| Compound | Symmetry | System | Theory | Remark | Result |
|---|---|---|---|---|---|
| aqueous-phase reaction of the OH⁻ anion with the cyclic silicon nitride cluster SiF$_2$NH(SiH$_2$NH)$_3$ that breaks the Si–N bond of SiF$_2$-NH | - | 3 extra explicit H2O, [etchant] = 1 M, second alternative to the lowest path found, associative | PBE0-D3(BJ)/SMD//B3LYP-D4 | this method missed its lab check; ωB97M-V's Si-N barriers are far below those from measured etch rates | Gibbs energy barrier at 25 °C (largest rise from the reactants or any minimum reached first) 58.3 kJ/mol |
| SiO$_2$ on Si(001), model 3 | - | Si dangling bond (backed by three Si, a centre of the Pb family) with added S near the interface, 0.9 Å deep in Si, measured from interface 1 | HSE06 | one site in one model; the site was built around H, so may be tight; a lower structure may be missing; the passivant also bonds to other atoms; its rebonding leaves an atom further out short of a bond; not checked against measurements | passivation reaction energy (negative if exothermic) exchanging atoms with orthorhombic S8 (Fermi level at mid-gap of Si) -1.13 eV; passivation reaction energy (negative if exothermic) from H2S, releasing H2 (Fermi level at mid-gap of Si) -0.71 eV |
| a single Co adatom on Cu(111) with a quarter monolayer of I | - | - | r2SCAN+rVV10 | this method missed its lab check on metal adatoms; the added element's arrangement is assumed | adsorption energy from the free atom (negative if bound) -3.811 eV |
| cubic Y2O3 | Ia-3 | interstitial H next to interstitial O, charge 0, spin 1/2, about C1 symmetry, nucleus: O with 4 Y at 2.25 to 2.30 Å, 2.77 Å from the atom with the most spin | r2SCAN on HSE06 geometries | this charge is never the stable one | quadrupole coupling eQVzz/h of ¹⁷O -0.91 MHz; net spin on the atom (in its Voronoi cell) 0.040 electrons |
| gas-phase formation of CrO$_2$(OOH)Cl and HCl from CrO$_2$Cl$_2$ and H$_2$O$_2$ by protonolysis | - | - | PW6B95-D3(BJ)//ωB97X-D3(BJ) | the same calculation in ωB97M-V missed its lab check on activation energies | activation enthalpy at 298 K (from separated reactants, singlet path) 70.4 kJ/mol |
| atomic Al adsorbed on Al/Rh-terminated RhAl(110) precovered with 5.9 Cl per nm² | - | slab area 1.01 × 10⁻¹⁴ cm² per cell | rev-vdW-DF2 | an adsorbed state may be short-lived | shortest bond from adsorbate Al to surface Rh 2.39 Å; shortest bond from adsorbate Al to surface Al 2.85 Å |
| Nb | Im$\bar{3}$m | Mn$_\text{i}$ migration | r2SCAN | this method missed its lab check; a lower path may be missing | energy of the highest saddle above the substitutional guest 2.72 eV |
| SiH$_2$I$_2$* dissociation to SiH$_2$I* + I* on the CoSi$_2$(110) surface exposing both Co and Si | - | - | RPBE//rev-vdW-DF2 | it probably has a faster way to split | activation barrier from the adsorbed reactant 0.34 eV; energy of the transition state relative to the gas-phase reactant 0.37 eV |
| MgZnSe2 | P-4m2 | Na on Mg's site, an ordered alloy | DD-RSH-CAM | this method missed its lab check | lowest stable charge -1 e |
| aniline adsorbed on Si(111), with one F on each top Si atom | - | molecular adsorption, coverage 0.87 nm⁻² | RPBE-D3//r2SCAN+rVV10 | not checked against measurements; the gap nearly closes, so it's sensitive to the cell and method; an idealized termination | adsorption energy (negative if bound) -0.29 eV |
| AlHI* dissociation to AlH* + I* on the IrAl(110) surface exposing both Al and Ir | - | - | harmonic transition-state theory on rev-vdW-DF2 | this method missed its lab check on barriers; a bond is so stretched that an adsorbate may be little more than its pieces | log10 of the forward rate constant in s⁻¹ (200 °C) 5.0; log10 of the forward rate constant in s⁻¹ (300 °C) 6.3; log10 of the forward rate constant in s⁻¹ (400 °C) 7.2 |
| oxidation of the Si-Si bond of cluster-model SiGe, SiF$_3$-Si(GeH$_3$)$_3$, by peracetic acid (PAA) in water | - | 1 M etchant, +3 explicit H2O, multi-step oxidation | LC-ωPBE-D3(BJ)/SMD//B3LYP-D4 | this method missed its lab check | Gibbs energy barrier at 25 °C (largest rise from the reactants or any minimum reached first) 63.8 kJ/mol; log10 of the Eyring rate per bond in s⁻¹ (25 °C, 1 mol/L of etchant) 1.6 |
| oxygen vacancy (V_O) in amorphous indium zinc oxide with In:Zn = 5:1 | - | 174-atom cell, configuration 2 | HISS | a learned potential made the glass; not checked against measurements | transition level below conduction band (+2/0, between each charge's most stable site) -0.17 eV |
| 4H-SiC | P63mc | Al on Si's site next to F on C's site, 4H polytype, charge 0, on the C site with 4 Si at 1.89 Å and the Si site with 4 C at 1.89 to 1.90 Å | r2SCAN | - | Bader charge of C (mean over 2 atoms 2.2 Å from the defect's centre) -2.78 e; Bader charge of Si (one atom 2.5 Å from the defect's centre) 2.83 e; Bader charge of C (one atom 2.6 Å from the defect's centre) -2.79 e; Bader charge of Si (mean over 2 atoms 2.8 Å from the defect's centre) 2.04 e; Bader charge of Si (mean over 2 atoms 2.9 Å from the defect's centre) 2.75 e; Bader charge of C (mean over 2 atoms 3.1 Å from the defect's centre) -2.75 e |
| Si$_2$H$_6$ adsorbed on a Rh(111) slab already carrying 2.5 Me-amd per nm² | - | 1.57 nm² cell, Me-amd: N,N'-dimethylacetamidinate | rev-vdW-DF2 | this method missed its lab check on clean surfaces; it may split as it lands | adsorption energy (negative if bound) -0.27 eV |
| TiC | Fm-3m | O migration by the interstitial mechanism, at rest O takes a site of C and pushes that atom out | RPBE + harmonic transition-state theory on rescaled r2SCAN geometries and vibrations | not checked against measurements; a lower path may have been missed; most of the impurity would be trapped at vacancies, so a measured diffusivity would be lower | log10 of the diffusivity in m²/s (100 °C) -63.9; log10 of the diffusivity in m²/s (400 °C) -38.9; log10 of the diffusivity in m²/s (800 °C) -27.3; activation energy of diffusion (Arrhenius slope at 400 °C) 4.16 eV; log10 of the diffusion prefactor D0 in m²/s (400 °C) -7.7 |